1. Rb2TiSe2S (space group P-1): r²SCAN+rVV10 stiffness coefficient c44 12.0 GPa, stiffness coefficient c55 5.3 GPa, stiffness coefficient c66 3.5 GPa, stiffness coefficient c14 0.8 GPa, stiffness coefficient c15 -0.2 GPa, stiffness coefficient c16 -0.2 GPa
2. CsAg2BiS3 (space group P21/c): r²SCAN+rVV10 stiffness coefficient c46 -2.1 GPa
3. Cu3Ag (space group Pmmn): r2SCAN stiffness coefficient c11 213 GPa, stiffness coefficient c12 131 GPa, stiffness coefficient c13 96.1 GPa, stiffness coefficient c22 149 GPa, stiffness coefficient c23 138 GPa, stiffness coefficient c33 173 GPa
4. Ca2Co2GeN (space group Immm): r2SCAN stiffness coefficient c11 171 GPa, stiffness coefficient c12 96.2 GPa, stiffness coefficient c13 27.8 GPa, stiffness coefficient c22 258 GPa, stiffness coefficient c23 14.7 GPa, stiffness coefficient c33 120 GPa
5. AuTa2Se6 (space group C2/m): r²SCAN+rVV10 stiffness coefficient c44 18.8 GPa, stiffness coefficient c55 13.7 GPa, stiffness coefficient c66 8.5 GPa, stiffness coefficient c15 4.4 GPa, stiffness coefficient c25 2.7 GPa, stiffness coefficient c35 12.9 GPa
6. LaNbO4 (space group I41/a): r2SCAN (remark: elastically unstable) stiffness coefficient c11 194 GPa, stiffness coefficient c12 121 GPa, stiffness coefficient c13 72.6 GPa, stiffness coefficient c33 165 GPa, stiffness coefficient c44 36.3 GPa, stiffness coefficient c66 37.3 GPa
7. Ba2Ni2Ge2N (space group C2/m): r2SCAN stiffness coefficient c44 21.4 GPa, stiffness coefficient c55 25.9 GPa, stiffness coefficient c66 23.3 GPa, stiffness coefficient c15 -1.0 GPa, stiffness coefficient c25 7.1 GPa, stiffness coefficient c35 -1.7 GPa
8. Ti4C2SbS (space group P-6m2): r2SCAN stiffness coefficient c11 268 GPa, stiffness coefficient c12 125 GPa, stiffness coefficient c13 95.3 GPa, stiffness coefficient c33 302 GPa, stiffness coefficient c44 116 GPa
9. Pu(TeO3)2 (space group P21/c): r2SCAN stiffness coefficient c11 131 GPa, stiffness coefficient c12 26.8 GPa, stiffness coefficient c13 23.7 GPa, stiffness coefficient c22 110 GPa, stiffness coefficient c23 29.4 GPa, stiffness coefficient c33 57.8 GPa
10. C18H32CuN2O8P2 (space group P-1): r²SCAN+rVV10 stiffness coefficient c11 31.7 GPa, stiffness coefficient c12 15.0 GPa, stiffness coefficient c13 27.6 GPa, stiffness coefficient c22 35.2 GPa, stiffness coefficient c23 10.4 GPa, stiffness coefficient c33 64.6 GPa
11. Ba2CaMnO6 (space group C2/c): r²SCAN+U stiffness coefficient c44 61.7 GPa, stiffness coefficient c55 71.2 GPa, stiffness coefficient c66 53.1 GPa, stiffness coefficient c15 -16.4 GPa, stiffness coefficient c25 17.4 GPa, stiffness coefficient c35 0.0 GPa
12. C5H12AlN (space group P21/c): r²SCAN+rVV10 stiffness coefficient c44 5.0 GPa, stiffness coefficient c55 6.4 GPa, stiffness coefficient c66 3.7 GPa, stiffness coefficient c15 -3.4 GPa, stiffness coefficient c25 -0.6 GPa, stiffness coefficient c35 -3.0 GPa
13. Ag2HgGeSe2S2 (space group Fmm2): r²SCAN+rVV10 stiffness coefficient c11 74.2 GPa, stiffness coefficient c12 38.2 GPa, stiffness coefficient c13 49.6 GPa, stiffness coefficient c22 94.2 GPa, stiffness coefficient c23 56.6 GPa, stiffness coefficient c33 73.2 GPa
14. Cd3SiO5 (space group P4/nmm): r2SCAN stiffness coefficient c11 206 GPa, stiffness coefficient c12 82.3 GPa, stiffness coefficient c13 123 GPa, stiffness coefficient c33 194 GPa, stiffness coefficient c44 55.6 GPa, stiffness coefficient c66 30.9 GPa
15. Pd8Ga2P (space group P4/mmm): r2SCAN stiffness coefficient c11 236 GPa, stiffness coefficient c12 160 GPa, stiffness coefficient c13 145 GPa, stiffness coefficient c33 235 GPa, stiffness coefficient c44 68.9 GPa, stiffness coefficient c66 92.3 GPa
16. Ag2NiSnF8 (space group P2/m): r²SCAN+U stiffness coefficient c11 26.5 GPa, stiffness coefficient c12 17.6 GPa, stiffness coefficient c13 32.6 GPa, stiffness coefficient c22 92.1 GPa, stiffness coefficient c23 24.1 GPa, stiffness coefficient c33 44.9 GPa
17. BaC2O4 (space group P-1): r2SCAN stiffness coefficient c24 -15.5 GPa, stiffness coefficient c25 -2.2 GPa, stiffness coefficient c26 -13.1 GPa, stiffness coefficient c34 -22.1 GPa, stiffness coefficient c35 -10.2 GPa, stiffness coefficient c36 0.7 GPa
18. HfCoP (space group Pnma): r2SCAN stiffness coefficient c11 374 GPa, stiffness coefficient c12 151 GPa, stiffness coefficient c13 131 GPa, stiffness coefficient c22 368 GPa, stiffness coefficient c23 153 GPa, stiffness coefficient c33 367 GPa
19. Ta8Ru (space group I4/mmm): r2SCAN stiffness coefficient c11 305 GPa, stiffness coefficient c12 158 GPa, stiffness coefficient c13 182 GPa, stiffness coefficient c33 296 GPa, stiffness coefficient c44 68.1 GPa, stiffness coefficient c66 59.1 GPa
20. Ta2NiRh (space group P4mm): r2SCAN stiffness coefficient c11 299 GPa, stiffness coefficient c12 218 GPa, stiffness coefficient c13 184 GPa, stiffness coefficient c33 331 GPa, stiffness coefficient c44 111 GPa, stiffness coefficient c66 128 GPa
21. Sr8PtIn2 (space group C2/m): r2SCAN stiffness coefficient c46 4.5 GPa
22. ordered AgTe0.5S0.5 (space group Cmc21): r²SCAN+rVV10 stiffness coefficient c44 27.7 GPa, stiffness coefficient c55 2.2 GPa, stiffness coefficient c66 2.9 GPa
23. SrMgPd2Ga2 (space group P-3m1): r2SCAN stiffness coefficient c11 143 GPa, stiffness coefficient c12 62.0 GPa, stiffness coefficient c13 38.2 GPa, stiffness coefficient c33 89.5 GPa, stiffness coefficient c44 22.2 GPa, stiffness coefficient c14 9.9 GPa
24. Ba4Au3 (space group C2/m): r2SCAN stiffness coefficient c11 33.4 GPa, stiffness coefficient c12 14.6 GPa, stiffness coefficient c13 14.1 GPa, stiffness coefficient c22 34.9 GPa, stiffness coefficient c23 16.9 GPa, stiffness coefficient c33 29.7 GPa